DFT results

When Fe3 Si2 V1 [No. 12] is calculated with r2SCAN, the calculated energy gap is 0.00 eV.